Simulation summary

At the HSE06 hybrid DFT level, BrFr₂I₃Tl₂ (space group Pm) (+2% uniaxial strain parallel to [001]) shows a longest center-to-vertex distance in the Tl coordination polyhedron of 3.675 Å.

According to HSE06 hybrid DFT, Li₂STe₃Tl₂ (space group C2) (-0.5% (001) biaxial strain) has a longest center-to-vertex distance in the Tl coordination polyhedron of 2.851 Å and an ε_⊥ (normal to the (001) plane) of 0.531 %.

According to HSE06 hybrid DFT, Li₂S₂ScSe₂Tl (space group P1) has a longest center-to-vertex distance in the Tl coordination polyhedron of 2.641 Å.

According to r2SCAN meta-GGA, I₄LiNa₂Tl (space group Cmmm) has a longest center-to-vertex distance in the Tl coordination polyhedron of 3.457 Å.

According to r²SCAN+rVV10, Pb₂S₃Tl₂ (space group C2/m) (-1% (001) biaxial strain) has a longest center-to-vertex distance in the Tl coordination polyhedron of 3.264 Å and an ε_⊥ (normal to the (001) plane) of 0.897 %.